Task: estimate the GGA-PBEsol result for Si<sub>8</sub>Ge<sub>3</sub>C in Pm (remark: doubtful: the cell and its end members may not have kept one structure).
Answer: mixing energy relative to Si<sub>2</sub>C and Si<sub>2</sub>Ge in the Pm structure 57.70 meV atom⁻¹